DFT results

AuHg2 (space group P63/mmc) was studied in r²SCAN+rVV10, where its density ρ equals 15.78 g/cc, its energy relative to the most stable decomposition products equals 98 meV atom⁻¹, its E$_{coh}$ per atom equals 1.68 eV atom⁻¹ and its electronic DOS g(E$_F$) equals 0.29 per eV per atom. Within r²SCAN+rVV10, RbAl7O2N6 (space group Pnma) is found to have a shear modulus of 88 GPa and a Young's modulus (Y) of 218 GPa.